Simulation summary

## pristine β-Ga2O3(010), F atom (bonded to 2 Ga of the surface) of reacted MoF6 (split into F4Mo (on Ga and O) and 2 × F (on Ga)), coverage 0.73 per nm²
r2SCAN+rVV10 results
remark: the surface is metastable, as it has a lower form; other products may be lower
shortest bond length F-Ga (to the surface): 1.88 Å
longest bond length F-Ga (to the surface): 1.91 Å
height above the adsorbate-free surface's top heavy atom: 1.0 Å